Simulation summary

formula & symmetry & functional & formation energy [eV atom⁻¹] \\
\hline
W3O2Cl14 & No. 2 & r²SCAN+D4 & -1.29 \\
Rh2Ge & No. 139 & r²SCAN & -0.31 \\
MgCoGe & Imma & r²SCAN & -0.09 \\
Mg3CdS4 & No. 221 & HSEsol & -1.37 \\